compound; symmetry; system; theory; remark; result; experiment
ScInGa2N4; C2/m; on the lattice of ScInAl2N4; HSE; -; calculated energy gap 2.98 eV; -
InBAl3N5; R3m; -; r²SCAN; -; "softest optical mode frequency at q = 0 (negative if unstable) 77.09 1/cm; orientationally averaged electronic relative permittivity ε_r,∞ 5.051; directionally averaged long-wavelength refractive index 2.247"; -
Ge5C; I-4m2; -; r²SCAN; -; "ρ 5.508 g cm⁻³; average nearest-neighbor distance 2.270 Å; lattice parameter along the a axis 3.748 Å; lattice parameter c 16.10 Å; mean bond length between the C site and its 4 nearest neighbours 2.154 Å"; -
LaInF6; Fm-3m; ε_biax = +1% in the (001) plane; GGA-PBEsol; -; static dielectric constant ε_0 6.3; -
SrPdO3; C2/m; ε_biax = -1% in the (010) plane; GGA-PBEsol; -; calculated energy gap 1.38 eV; -
ordered AlP0.4As0.6; I-4m2; ε_biax = +2% in the (110) plane; DFT-LDA; -; "strain energy per atom 6.246 meV atom⁻¹; avg. in-plane stress (+ = tension) 2.293 GPa"; -
TiSi4C5; I-4m2; -; GGA-PBEsol; doubtful; directionally averaged hole effective mass (harmonic mean) 0.620 m_e; -
HfIn2Sn; I-4m2; -; PET-OMat-S (machine-learned potential); -; "elastic stiffness c44 18.80 GPa; Voigt-Reuss-Hill Poisson ratio ν_VRH 0.360; v_L (polycrystal) 3.311 km s⁻¹; aggregate shear-wave velocity V_S 1.551 km s⁻¹; Debye characteristic temperature from elastic data 182.5 K"; -
BaAu3Ag2; P6/mmm; -; vdW-DF2; -; electronic DOS in a window of about ±0.2 eV centered on the Fermi energy 0.505 states/eV per atom; -
CsH2N; Cm; +2% biaxial strain in the (100) plane, other dimensions held; PET-MAD-S 1.6 (machine-learned potential); doubtful: it relaxed to a cell whose proportions differ from the given one's by over 8%; avg. in-plane stress (+ = tension) 0.671 GPa; -
Mg5ZnO6; P-4m2; at a pressure of 6 GPa; DD-r2SCANH; -; calculated energy gap 6.03 eV; -
Lu2CuAl3; Cm; -; MACE-MPA-0 (machine-learned potential); -; incompressibility 82 GPa; -
TiTa2Ge6; C222; -; GGA-PBEsol; -; Debye characteristic temperature from elastic data 447.6 K; -
calcium pyroniobate; Cmc2_1; -; HSE; -; "ρ 4.388 g cm⁻³; average nearest-neighbor distance 1.971 Å; lattice parameter along the a axis 3.866 Å; length of lattice vector b 26.48 Å; lattice parameter c 5.590 Å; average distance from the Ca site to its first coordination shell 2.656 Å"; Ca2Nb2O7 (P21): density 4.39 g/cm³
WV3C4; Pmm2; -; GGA-PBEsol; doubtful; "e-ph coupling constant 1.053; electron mean free path (EMFP) at room temperature 1.471 nm"; -
Au2AgGa; I4/mmm; on the lattice of Pt2AgGa; HSE; doubtful; mean Fermi speed 15.22 10⁵ m/s; -